First-principles data

| Compound | Case | Functional | Remark | Result |
|---|---|---|---|---|
| methyl-terminated amorphous SiO2 with residual OH (2.8 Si-CH3 and 1.4 OH per nm²), a model of SiOCH | reaction Ru(dmbd)(CO)3 → Ru(dmbd)(CO)2* + CO (Ru(dmbd)(CO)3 = tricarbonyl(2,3-dimethylbutadiene)ruthenium), 10 Pa gas pressure, 1.45 nm² cell | transition-state theory on rev-vdW-DF2//r2SCAN+rVV10 | this method missed its lab check on sticking probabilities; one patch of a glass that a learned potential made; the slab may have a lower form | Arrhenius parameter Ea for the rate constant from the adsorbed state at 250 °C 1.54 eV; log10[k(250 °C)/s⁻¹] for the adsorbed precursor state reacting -1.7; common logarithm of the rate coefficient for the reverse process (per second) at 250 °C 10.0; log10 γ (γ = reaction probability per collision) at 250 °C -15.7 |
| H-terminated Si(100)-(2×1), one H per dimer atom | etch step (*Ge)(*Si)(*SiH)SiF + HF(g) + H2O(g) → (*Ge)(*SiH)SiF2 + *SiH + H2O(g) (HF breaking the Si-Si back bond, with H2O as the proton's relay; Ge in place of one of the site's Si neighbours), 1.18 nm² surface cell | r2SCAN+rVV10 | the saddle covers only a later part of the step | r(Si-F) at the TS, bond formed 1.66 Å; r(O-H) at the TS, bond formed 0.99 Å; r(Si-H) at the TS, bond formed 1.99 Å; F-H separation at the saddle point (bond broken in the reaction) 1.61 Å; O-H separation at the saddle point (bond broken in the reaction) 1.09 Å; Si–Si distance at the saddle point, bond broken by the reaction 3.01 Å |
| thiophene adsorbed on Ru(0001), with a full layer of H in fcc hollows | coverage 0.99 per nm², intact | r2SCAN+rVV10 | not checked against measurements | adsorption energy (negative if bound) -0.54 eV |
| Al(CH3)3I(a) → Al(CH3)3(a) + I(a) on the Cu(111) facet | - | r2SCAN+rVV10//rev-vdW-DF2 | the same calculation in rev-vdW-DF2 missed its lab check; an adsorbate has partly split; only an estimate, as no saddle converged | forward barrier Ea,fwd, referenced to the adsorbed reactant 0.10 eV |